First-principles data

Calculations on Mg2Rh5GeP2 in P4/mbm with r2SCAN yield an average QTAIM atomic volume of Mg of 5.5 Å³, an average QTAIM atomic volume of Rh of 18.1 Å³, an average QTAIM atomic volume of Ge of 15.1 Å³ and an average QTAIM atomic volume of P of 13.6 Å³. Calculations on the Co-Ni-Rh compound Co2NiRh in Pmma with r2SCAN yield an average QTAIM atomic volume of Co of 10.7 Å³, an average QTAIM atomic volume of Ni of 10.6 Å³ and an average QTAIM atomic volume of Rh of 14.6 Å³.